DFT results

At the DFT-HSE06 level, substitutional Ru on the Hf site (RuHf) in monoclinic hafnium oxide in P21/c (charge 0, spin 1, about C1 symmetry, nucleus: Hf with 7 O at 2.04 to 2.22 Å, 3.16 Å from the atom with the most spin) (remark: hardly checked against measurements for such a metal; the isotropic part lacks core polarization) shows an isotropic ¹⁷⁷Hf hyperfine coupling a of 9.32 MHz and an axial ¹⁷⁷Hf hyperfine coupling b (A∥ = a + 2b) of 0.53 MHz.
At the r2SCAN on HSE06 geometries level, the vacancy–vacancy complex (VO–VZr) in ordered Hf0.5Zr0.5O2 in Pc (polar orthorhombic phase, Hf and Zr in alternate (001) planes, charge -3, spin 1/2, on the O site with 1 Hf and 2 Zr at a mean 2.11 Å, about C1 symmetry, nucleus: Hf with 7 O at 2.04 to 2.25 Å, 6.07 Å from the atom with the most spin) (remark: the isotropic part lacks core polarization) shows an isotropic ¹⁷⁷Hf hyperfine coupling a of 9.34 MHz and an axial ¹⁷⁷Hf hyperfine coupling b (A∥ = a + 2b) of 0.26 MHz.
At the DD-PBE0 on HSE06 geometries level, a Hf monovacancy (VHf) in zircon-type hafnium silicate (charge -1, spin 1/2, about C1 symmetry, nucleus: Hf with 8 O at 2.10 to 2.26 Å, 4.55 Å from the atom with the most spin) (remark: this charge is never the stable one; the isotropic part lacks core polarization) shows an isotropic ¹⁷⁷Hf hyperfine coupling a of -1.17 MHz and an axial ¹⁷⁷Hf hyperfine coupling b (A∥ = a + 2b) of 0.05 MHz.